{"compound": "CsTe₄", "space_group": "#14", "method": "Slack's formula on r2SCAN's elastic constants", "lattice thermal conductivity at 300 K from the Slack model [W m-1 K-1]": 0.3}
{"compound": "ScInO₃", "space_group": "#185", "method": "r2SCAN, from the elastic constants", "longitudinal sound velocity vl (polycrystalline average) [km/s]": 6.69, "polycrystalline shear wave velocity vs [km/s]": 3.16, "Debye characteristic temperature from elastic data [K]": 450}